Simulation summary

Crystal	Case	Theory	Remark	Principal ¹⁴N hyperfine value (smallest in size) [MHz]	Principal ¹⁴N hyperfine value (middle in size) [MHz]	Principal ¹⁴N hyperfine value (largest in size) [MHz]	Core-polarization part of the isotropic ¹⁴N hyperfine coupling [MHz]
2H-aluminum nitride	C–Be complex (C_{N}–Be_{Al}), charge +1, spin 1/2, about Cs symmetry, nucleus: N with 1 C at 1.53 Å, 1 Be at 1.68 Å and 2 Al at 2.02 Å, 1.53 Å from the atom with the most spin	HSE06	this charge is never the stable one	-3.57	-4.18	16.2	-6.03